Calculated properties

K2BaAu3Bi3 in P6_3/mcm by r2SCAN meta-GGA → density 7.84 g/cm³, energy above competing phases 39 meV/atom, cohesive energy 2.85 eV/atom, states at Fermi level 0.76 per eV per atom
FeF3 in R32 by r2SCAN+U → density 3.23 g/cm³, energy above competing phases 63 meV/atom; vs expt.: FeF3 (R-3c): density = 3.52 g/cm³ (293 K)
Pt3RhTe5 in P-3m1 by r2SCAN+rVV10 → density 10.51 g/cm³, energy above competing phases 16 meV/atom, cohesive energy 4.47 eV/atom, states at Fermi level 0.53 per eV per atom
full-Heusler Co2TaSi by r2SCAN meta-GGA → density 10.85 g/cm³, energy above competing phases 158 meV/atom, cohesive energy 5.87 eV/atom, states at Fermi level 0.26 per eV per atom